CdHg3Se4 (P-43m), -1.5% biaxial strain in the (001) plane, other dimensions held | DFT-r2SCAN (remark: without LO-TO splitting) | highest optical phonon frequency at Γ: 186 1/cm
gallium monoselenide, freestanding sheet, uniaxially strained by +0.5% along a shortest lattice vector | PET-OMAD-S (machine-learned potential) (remark: without LO-TO splitting) | highest optical phonon frequency at Γ: 298 1/cm
OsRuAs4 (P2/m, no. 10), +1.5% strain applied along the [001] axis | DFT-PBE (remark: without LO-TO splitting) | highest optical phonon frequency at Γ: 296 1/cm
InBP2 (P-4m2, no. 115), under biaxial strain of +3% in the (001) plane | PBE+D4 (remark: without LO-TO splitting) | highest optical phonon frequency at Γ: 619 1/cm